Simulation summary

compound; system; functional; remark; O 1s binding energy shift in the initial-state approximation, relative to the O mean in the pristine film [eV]; O 1s binding energy shift in the initial-state approximation, relative to the same atom without the defect [eV]
amorphous InGaZnO4 (cooled at 3 K/ps); "O atom (bonded to 1 In, 1 Ga and 2 Zn; 2.87 Å from the defect) at an O vacancy holding two H (charge +2; as one H on metal and a hydroxyl; the missing O was bonded to 3 Ga; nearest metals Ga at 1.6 Å, Ga at 2.1 Å, Ga at 2.7 Å, Ga at 2.9 Å and In at 3.4 Å)"; r2SCAN; "not checked against measurements; a learned potential made the glass; includes a lasting rearrangement of the glass; without the cell's charged background, about 0.2 eV higher per unit of positive charge; with the core hole its sign may differ"; 0.14; -0.03